crystal; symmetry; case; method; remark; result
gaseous AsCl2(OiPr); -; name: dichloro(isopropoxy)arsine; binary-encounter-Bethe (BEB) theory on G0W0 levels//ωB97X-D3(BJ); not checked against measurements; "electron-impact ionisation rate coefficient for Maxwellian electrons at kT = 2 eV 3.5e-16 m³/s; electron-impact ionisation rate coefficient for Maxwellian electrons at kT = 3 eV 3.4e-15 m³/s; electron-impact ionisation rate coefficient for Maxwellian electrons at kT = 5 eV 2.5e-14 m³/s; electron-impact ionisation rate coefficient for Maxwellian electrons at kT = 10 eV 1.4e-13 m³/s"
cubic W; #229; Ar interstitial (Ar_i), energetically preferred site, Ar with 4 neighboring W; DFT-r2SCAN; -; "nearest Ar–W separation 2.19 Å; d(Ar–nearest ideal W site) 1.77 Å"
clean Cu2O(111); -; "C atom (in C13H17HfO; bonded to 3 H and C; one of 2 alike) of reacted Hf(MeCp)2Me(OMe) (split into C13H17HfO (on O) and CH3 (on Cu)), adsorption density 0.81 nm⁻²"; HSE06 ΔSCF on r2SCAN+rVV10 geometries; "not checked against measurements; another termination may be more stable; the surface is metastable, as it has a lower form; includes a rearrangement of the slab; other products may be lower"; core-level C 1s binding-energy shift (relative to C bonded to 3 H and C in gaseous Hf(MeCp)2Me(OMe)) -0.28 eV
a-InGaO (In:Ga = 1:5); -; "O atom (bonded to 1 In and 2 Ga; 2.96 Å from the defect) at interstitial H (charge -1; as a hydroxyl; nearest metals Ga at 2.3 Å, Ga at 2.8 Å, Ga at 2.8 Å, Ga at 2.8 Å and Ga at 3.2 Å)"; HSE06 on r2SCAN geometries; "such values missed their lab check; a learned potential made the glass; the structure isn't a minimum in HSE06; metals trap two of the electrons, and in HSE06 such forms are almost never as stable as charge +1"; ¹⁷O quadrupolar coupling constant C_Q 5.50 MHz
free-standing HfO2 slab (parent phase: polar orthorhombic Pca21, orientation: (101), cation layers: 8); -; in-plane lattice biaxially strained by +3%, c is the polar axis, negative face decorated with H⁺ and positive face with OH⁻, each at 1 per 39 Å²; HSE06 on r2SCAN+rVV10 geometries; "not checked against measurements; the bare film is only metastable"; energy of reaction of the pristine film with H2O, per charge pair formed on its faces (negative if exothermic) -2.451 eV
MoS2 monolayer after addition of H at an areal density of 1.4 per square nanometre; -; recoil ejection of H from the surface, 1.40 nm² slab at 0 K, outermost H launched along the outward normal, 1 bond to substrate S; r2SCAN molecular dynamics; not checked against measurements; "minimum recoil energy for ejection 1.19 eV; recoil threshold in units of the frozen-atom removal energy 1.04"
InGaZnO4 (amorphous, quench rate = 3 K/ps); -; Zn atom (bonded to 4 O at 1.91 to 2.00 Å), pristine, quenched model 6; r2SCAN with semicore states; "such values missed their lab check; a learned potential made the glass"; electric quadrupole interaction constant C_Q(⁶⁷Zn) -17.0 MHz
NbN; P-6m2; Au migration by the vacancy mechanism, on N's site, paired with a vacancy of N; PBEsol on r2SCAN geometries; the same calculation in r2SCAN missed its lab check; activation energy of diffusion at a fixed vacancy concentration 2.31 eV
H/diamond(110); -; neutral Sn atom on C's site, slab model with a 1.07 nm² lateral cell; HSE06-D3(BJ)//r2SCAN+rVV10; "r2SCAN+rVV10 missed its lab check; includes a rearrangement of the surface"; "ΔE(5→1) for segregation between atomic layers (negative if favourable) -7.32 eV; E_seg (atomic layer 5 → 2, negative = favorable) -2.86 eV; segregation energy from the fifth to the third atomic layer (negative if favorable) -0.64 eV; segregation energy E(L4) − E(L5) -0.14 eV"
HfSiO4; I41/amd; F on O's site next to P on Si's site, charge +1, spin 1/2, about Cs symmetry, nucleus: O with 1 Si at 1.65 Å and 2 Hf at 2.16 to 2.24 Å, 2.57 Å from the atom with the most spin; r2SCAN on HSE06 geometries; this charge is never the stable one; "¹⁷O quadrupolar coupling constant CQ 2.93 MHz; Voronoi spin population of the atom 0.067 electrons"
wurtzite polymorph of AlN with P substituting for 8.33 of every 100 anions; -; stress-free Al48P4N44 supercell, lowest-barrier unconstrained polarization reversal pathway found in 48 f.u.; HSE06 on r2SCAN+rVV10 geometries; not checked against measurements; polarisation switching barrier 83.4 meV per formula unit
a-GaZnO (Ga:Zn = 2:1); -; O atom (neighbours Zn at 1.85 Å (which has 4 O), Ga at 1.86 Å (4 O), Ga at 1.88 Å (4 O)), sample 8, generated by quenching, no defect introduced, smeared by 1 eV, energy axis anchored to the peak position measured for ZnO; r2SCAN with a full core hole; "not checked against measurements; a learned potential made the glass"; "cross section at the 1st of 3 maxima in the O K-edge NEXAFS spectrum 1.04 Mb; σ_peak (O K-edge, 2nd of 3 peaks) 1.07 Mb; σ_abs at the 3rd of 3 O K-edge peaks 0.42 Mb"
wurtzite ZnO with 8.33% Cd on the cation sublattice; -; (0001) film, +2% biaxial strain, one Zn44Cd4O48 SQS, single-domain; DFT (LDA); not checked against measurements; "elastic tensor component C11 208 GPa; elastic tensor component C12 126 GPa; elastic tensor component C13 113 GPa; elastic tensor component C33 184 GPa; elastic tensor component C44 39 GPa"
unimolecular gas-phase decomposition of LaCl3(CO) to LaCl3 + CO; -; -; r2SCAN-D4//ωB97X-D3(BJ); not checked against measurements; dissociation energy at 0 K 0.48 eV
α-cristobalite SiO2(101) with 4.9 single silanols per nm²; -; band of the torsion of OH bonded to Si (one mode per cell) at the reacting site after the step Hf-O-H* + SiMe3(NMe2) → Hf-O-SiMe3* + HNMe2 (earlier: HfCl4 binds at O-H and loses Cl as HCl, then H2O replaces the grafted group's Cl with OH, releasing HCl (three times)), 1.6 nm² cell; r2SCAN+rVV10; "such values missed their lab check in r2SCAN+rVV10; the product may have lower forms"; band position (harmonic approximation) 774 cm⁻¹
third transition state in the aqueous oxidation of the Ge-Si bond of Ge(OH)2-Si on an edge of a ten-atom cage cut from silicon and capped with H, as on a (100) face, with Si elsewhere (a cluster model of SiGe) by H2O2; -; "3 further explicit waters, etchant at 1 mol/L, multistep oxidation; at this point: Ge-O forms, O-O breaks and 2 H transfers"; ωB97M-V/SMD//B3LYP-D4; -; "Wiberg bond index of the Ge–Si bond to the leaving group 0.28; IAO-derived charge of the germanium center 0.61 e; partial charge on the leaving silicon from intrinsic atomic orbital analysis 0.58 e; Wiberg bond index (WBI) for the incipient Ge–O bond 0.18"
wurtzite AlN; P63mc; Zr on Al's site, charge -1, spin 1, about C3v symmetry, nucleus: Al with 4 N at 1.83 to 1.90 Å, 3.2 Å from the atom with the most spin, mean of 6 alike; DD-PBE0 on HSE06 geometries; -; "quadrupole coupling constant CQ(²⁷Al) -3.87 MHz; Voronoi spin population of the atom 0.017 electrons"
bare (111)-oriented copper surface; -; "surface Cu atom (bonded to 8 Cu, and to Al of the adsorbate; level with the adsorbate-free surface's top heavy atom; one of 3 alike) beside the adsorbed product of the step AlMe* → Al* + Me* (earlier: AlMe3 monomer dissociates at its bond to Me, then the fragment gives Me to the face), adsorption density 1.14 nm⁻²"; r2SCAN on r2SCAN+rVV10 geometries; the product may have lower forms; "initial-state Bader charge of Cu (no core hole) -0.21 e; Bader charge on core-ionised Cu, counting the hole's positive charge 0.30 e; highest minus lowest initial-state Cu 2p3/2 core-level shift (CLS) among like atoms 0.06 eV"
added helium atom in amorphous Ta2N; -; single cell, highest saddle point on the lowest-barrier percolation path, Ta neighbors at 1.82, 2.05 and 2.19 Å, no ZPE correction; DFT-r2SCAN; "not checked against measurements; one hop may have a higher saddle; for H in metallic glasses such barriers are mostly above the measured ones; a learned potential made the glass"; apparent activation energy of He permeation per atom, gas-phase reference 4.02 eV
normal spinel Al2MgO4; -; Sr substitutional on Mg (Sr_Mg), chemical potentials referenced to the elemental phases; DFT-HSE06; not checked against measurements; "energy of defect formation with the Fermi level at the gap centre 2.21 eV; equilibrium charge state for a mid-gap Fermi level 0.00 e; charge-state +2 formation energy (EF at the VB maximum) 1.51 eV; charge-state +1 formation energy (EF at the VB maximum) 1.78 eV; charge-state 0 formation energy (EF at the VB maximum) 2.21 eV"
zinc-blende GaAs; F-43m; Si on As's site next to a vacancy of As, net spin 1 μB at charge -1 and 0 μB at charge -2, in a metastable form at charge -1; HISS; "one charge is never the lowest (negative U); the pair isn't bound at some charges; such values missed their lab check"; "Franck-Condon photoionization energy for electron release from charge -2 1.18 eV; photon energy of vertical emission on hole capture at charge -2, if radiative 0.54 eV"
amorphous In-Ga-Zn-O (In:Ga:Zn = 1:4:1); -; "O atom (bonded to 2 In and 2 Ga; 3.02 Å from the defect) at an O vacancy holding one H (charge +1; as H on metal; the missing O was bonded to 1 In, 2 Ga and 1 Zn; nearest metals Ga at 1.8 Å, In at 2.3 Å, Ga at 2.8 Å, Zn at 2.9 Å and Zn at 3.2 Å)"; HSE06 on r2SCAN geometries; "such values missed their lab check; a learned potential made the glass; the sign means little, as η is near 1"; ¹⁷O quadrupolar coupling constant C_Q -1.76 MHz
zinc interstitial in amorphous GeO2; -; q = +1, midgap Fermi level, mean over the most stable site in each supercell; r2SCAN+rVV10 on r2SCAN geometries; "not checked against measurements; a learned potential made the glass; charge or spin leaves the guest in some cells"; "E_sol vs. bulk Zn -0.06 eV; formation energy with μ_Zn set to the energy of an isolated Zn atom -1.75 eV"
hydroxylated α-Al2O3(1-102) (4.1 terminal OH/nm², 4.1 bridging OH/nm²); -; "surface O atom (bonded to 3 Al, and to Hf of the adsorbate; 1.3 Å below the adsorbate-free surface's top heavy atom) beside intact adsorbed HfCl4, adsorption density 0.82 nm⁻²"; r2SCAN on r2SCAN+rVV10 geometries; a bond of the surface opens; "initial-state Bader charge of O (no core hole) -1.58 e; Bader charge on core-ionised O, counting the hole's positive charge -0.93 e"
Ru(0001), with a quarter layer of O in hcp hollows (2×2); -; band of the scissor of CH2 bonded to C and Ru (one mode per cell) at the reacting site after the step Pt(MeCp)Me3 → C9H15Pt* + H* (Pt(MeCp)Me3 dissociates at a C-H bond of the ring's methyl), 1.0 nm² cell; rev-vdW-DF2; "not checked against measurements; the product may have lower forms"; IR intensity per cell from the dynamic dipole normal to the surface 8.1 km/mol
cubic ordered Mg0.75Cd0.25Te; #215; C substitutional on Mg (C_Mg), ordered alloy; DFT-HSE06; a charge may not be stable; lowest stable charge state -3 e
bond-breaking step CH3OH* → CH2OH* + hydrogen adatom on molybdenum (110) with a preadsorbed CO density of 7.1 nm⁻²; -; slab area 1.12 × 10⁻¹⁴ cm² per cell; RPBE//rev-vdW-DF2; not checked against measurements; energy change of the surface reaction, each species adsorbed on its own 0.36 eV
a-InGaO (In:Ga = 1:1); -; "O atom (bonded to 2 In and 2 Ga; 2.81 Å from the defect) at interstitial H (charge -1; as H on metal; nearest metals Ga at 1.5 Å, Ga at 1.7 Å, Ga at 2.9 Å, In at 3.0 Å and In at 3.3 Å)"; LAK on r2SCAN geometries; "such values missed their lab check; a learned potential made the glass; usually not the lowest form at this charge"; ¹⁷O quadrupolar coupling constant C_Q 2.42 MHz
amorphous In-Ga-Zn oxide (In:Ga:Zn = 2:3:1); -; "Ga atom (neighbours O at 1.82, 1.83 and 1.83 Å; H at 1.64 Å; nearest metal Ga at 3.14 Å; 1.64 Å from the defect) at an O vacancy holding two H (charge +2; as one H on metal and a hydroxyl; the missing O was bonded to 1 In and 2 Ga; nearest metals Ga at 1.9 Å, In at 2.1 Å, Ga at 2.5 Å, In at 3.1 Å and Ga at 3.5 Å)"; HSE06 on r2SCAN geometries; "such values missed their lab check; a learned potential made the glass; the sign means little, as η is near 1"; "⁷¹Ga NMR quadrupolar coupling parameter C_Q 7.3 MHz; asymmetry parameter η of the electric field gradient tensor 0.96"
a-InGaO (In:Ga = 1:2); -; "In atom (bonded to 5 O; to 6 O without the defect; 2.22 Å from the defect) at an O vacancy (charge +2; the missing O was bonded to 1 In and 2 Ga; nearest metals Ga at 2.0 Å, Ga at 2.1 Å, In at 2.2 Å, Ga at 3.3 Å and Ga at 3.5 Å)"; DFT-r2SCAN; "such values missed their lab check, which had only other elements; a learned potential made the glass"; "¹¹⁵In C_Q -208 MHz; asymmetry parameter η of the electric field gradient tensor 0.34"
RuO2; P42/mnm; rutile-type structure, in shear on (010) along [001], other stresses relaxed; RPBE; -; "Cauchy shear stress τ under 21% shear deformation 21.1 GPa; Cauchy shear stress τ under 24.5% shear deformation 23.3 GPa"
monoclinic ZrO2; P21/c; Al on Zr's site next to Cl on O's site, charge -1, spin 1/2, on the O site with 3 Zr at a mean 2.09 Å, about C1 symmetry, nucleus: Al with 5 O at 1.82 to 2.03 Å and 1 Cl at 2.33 Å, part of the defect, 4.64 Å from the atom with the most spin; DFT-HSE06; the isotropic part lacks core polarization; "²⁷Al isotropic hyperfine coupling constant -0.29 MHz; ²⁷Al dipolar hyperfine coupling b (A∥ = a_iso + 2b) 0.08 MHz"